Ni-Al compound NiAl5, slab cut parallel to the (110) plane, thickness of about 8 Å, with substitution of the outermost Al by Cu; MS-B86bl; work function 4.27 eV
Ta-W-Co compound TaWCo4 (No. 186), (10-10) surface plane, 4.0-Å-thick slab; r2SCAN+rVV10; net moment 1.17 μB per atom
cesium chromium vanadium chloride (CsCrVCl6) (No. 149); r2SCAN+rVV10; largest spin moment on one atom 2.957 μB
Al8C3N4 (No. 166), Sb substitutional on Al (next to 3 C), sublattice concentration 1/24; r²SCAN; lattice constant a 3.238 Å; lattice constant c 55.16 Å; mean distance from the doped site to its 3 nearest neighbours 2.004 Å; change in volume per atom 1.177 %
Sn2GeSi2 (P1), Sb substituting for Sn (site 2 of 4), 1 in 12; GGA-PBEsol (remark: doubtful); substitution energy 0.51 eV
Sc4Al3N7 (Cm), neutral Sc vacancy (site 1 of 4), 42-atom cell; DFT-LDA; theoretical widest gap near the Fermi level 0.895 eV; theoretical gap between filled and empty levels 0.000 eV
scandium rhodium arsenide (Sc6RhAs2) (No. 157), Ti substitutional on Sc (12-fold site), sublattice concentration 1/18; r²SCAN; density of states within about 0.4 eV of the Fermi level 1.021 states/eV per atom
scandium hafnium germanide (ScHfGe4) (No. 38), (010) surface plane, 5.7-Å-thick slab; r²SCAN; mean distance to the nearest neighbour 2.654 Å; shortest distance between two atoms 2.463 Å
TiTa6Nb2 (P-3m1); GGA-PBEsol (remark: without LO-TO splitting); top optical phonon 200 cm⁻¹
KZrSe2F(010) surface (No. 11), 7.7-Å-thick slab; DFT-LDA (remark: doubtful: it includes the strain energy of another functional's geometry); surface energy 0.57 J/m²
LaCO(010) surface (No. 12), 4.0-Å-thick slab; GGA-PBEsol; theoretical band gap 3.49 eV
Fe-Co-Ni compound Fe3Co3Ni (No. 107), (110) surface plane, 3.5-Å-thick slab; r²SCAN; density of states within about 0.2 eV of the Fermi level 0.921 states/eV per atom; spin polarisation near the Fermi level -67.64 %; largest spin moment on one atom 3.184 μB
Ga6P5Sb (Cm); GGA-PBEsol; longitudinal speed of sound in a polycrystal 5.471 km/s; transverse speed of sound in a polycrystal 3.229 km/s; elastic Debye temperature 383.5 K
Cd2SSe (No. 2), neutral vacancy on the Cd sublattice (next to 2 S and 4 Se), supercell size: 36 atoms, reference: pure elements; r2SCAN+D4+SOC (remark: doubtful: it includes the strain energy of another functional's geometry); defect formation energy 2.74 eV
tin bismuth telluride (Sn4BiTe5) (No. 87), (110) surface plane, 14.1-Å-thick slab; HSE; work function 3.73 eV
Co-Pt compound CoPt3 (No. 139), Ir substitutional on Co, sublattice concentration 1/8; HISS; density of states within about 0.4 eV of the Fermi level 0.485 states/eV per atom; spin polarisation near the Fermi level -33.59 %; net spin moment of the cell 27.89 μB; largest spin moment on one atom 2.500 μB
Fe-Pt compound Fe4Pt5 (No. 139), neutral vacancy on the Pt sublattice (next to 6 Fe and 6 Pt), Pt-rich environment, 27 atoms per supercell; GGA-PBEsol; defect formation energy 1.94 eV
Rb3As2 (C2/c); r²SCAN; energy of formation -0.50 eV per atom
Ag-Pt-Al-Ga compound Ag2Pt2AlGa (No. 6); WC (remark: doubtful: it includes the strain energy of another functional's geometry); energy of formation -0.40 eV per atom
Ag-Cu compound Ag5Cu4 (No. 157), Cd substitutional on Ag (next to 8 Ag and 4 Cu), 20% Cd doping; optB88-vdW; density of states within about 0.4 eV of the Fermi level 0.276 states/eV per atom
La8GeTe4S3 (No. 166), neutral vacancy on the La sublattice (next to 3 S and 3 Te), supercell size: 32 atoms, reference: pure elements; r²SCAN; defect formation energy 2.22 eV
Mg-Cu-In compound MgCu2In (No. 225), (110) surface plane, 8.9-Å-thick slab; r²SCAN (remark: doubtful); work function 4.11 eV
Cr-Rh compound CrRh3 (No. 221); SCAN+rVV10; density of states within about 0.2 eV of the Fermi level 0.890 states/eV per atom; mean Fermi velocity 5.285 10⁵ m/s; spin polarisation near the Fermi level 24.27 %; largest spin moment on one atom 2.587 μB
calcium nickel fluoride (CaNi2F6) (No. 12); r²SCAN; volume 12.7 Å³ per atom
Ba-Sr-Ca compound BaSr8Ca4, slab cut parallel to the (100) plane, thickness ≈ 7 Å, indices referred to the ordered cell, Eu substituted for the outermost Ca; GGA-PBEsol; density of states within about 0.2 eV of the Fermi level 1.258 states/eV per atom; spin polarisation near the Fermi level 14.67 %; largest spin moment on one atom 7.182 μB
Pt-Ni-Al compound Pt6Ni5Al (No. 12), Ir substitutional on Pt (next to 1 Al, 7 Ni and 4 Pt), 8.33% Ir doping; DFT-LDA; density of states within about 0.4 eV of the Fermi level 1.454 states/eV per atom; spin polarisation near the Fermi level -20.76 %; net spin moment of the cell 6.21 μB; largest spin moment on one atom 0.515 μB
IrPdCoNiSi2 (Pmm2); HSE12; density of states within about 0.4 eV of the Fermi level 0.372 states/eV per atom; energy of mixing from IrPdNi2Si2 and IrPdCo2Si2 in the P4mm structure 174.5 meV/atom
gallium aluminum selenide (GaAlSe3) (No. 161); SevenNet-0 (machine-learned potential) (remark: without LO-TO splitting); top optical phonon 293 cm⁻¹
Ba6Mg2In (Fmmm), (110) surface, 11.2 Å film; r2SCAN+SOC (remark: doubtful: it includes the strain energy of another functional's geometry); surface energy 0.41 J/m²
In2PSb (No. 1); r²SCAN; lattice constant a 6.220 Å; lattice constant b 7.599 Å; lattice constant c 8.815 Å
Nb-Mo-Ir compound NbMo5Ir2 (No. 115), Fe substitutional on Mo (site 1 of 2), sublattice concentration 1/20; GGA-PBEsol; substitution energy 0.36 eV
FrLiPo(100) surface (No. 129), 12.9-Å-thick slab; GGA-PBEsol; electron affinity 2.53 eV